vacuum-separated HfO2 (011) slab containing 8 cation planes and constructed from the non-centrosymmetric orthorhombic structure (space group Pca2_1), polar axis along c, 3 HF adsorbed on each surface per 37 Å² cell; one-shot HSE06 on r2SCAN+rVV10 orbitals and geometries (remark: not checked against measurements; includes the effect of the field from its faces' net charge); surface excess energy per unit area relative to the parent crystal and gaseous HF at 0 K, averaged over both sides: -0.689 J/m²; total energy referenced to the bulk monoclinic (P21/c) crystal and isolated HF molecules at T = 0 K: -127.7 meV per cation
low-density a-InGaZnO4 (4.75 g/cm³) with interstitial H, simulation cell of 168 atoms, sample ID 5, Fermi level at the conduction band bottom, energies vs. ½H2; HISS (remark: a learned potential made the glass; the activation energy is too high, to judge by measurements); E_form,min + E_mig (long-range), charge +1: 1.07 eV
the second intermediate in the aqueous cleavage of the Si-O bond of Si(OSiH3)F2-OSiH3 (a cluster model of SiO2) by H2F3⁻, 3 further explicit waters, etchant at 1 mol/L, associative path; at this point: adduct; ωB97M-V/SMD//B3LYP-D4; Wiberg bond index (WBI) for the Si-O bond to the departing group: 0.48; partial charge on the central Si from IAO population analysis: 1.95 e; IAO-derived partial atomic charge on the O being displaced: -0.95 e
reaction cyclo[CH(SiH2)CHCHCHCH]* → cyclo[CH(SiH)CHCHCHCH]* + H* on Si-terminated C49-TiSi2(021) (axes a < c < b); r2SCAN+rVV10//rev-vdW-DF2 (remark: not checked against measurements); reaction energy with each species adsorbed separately: -0.57 eV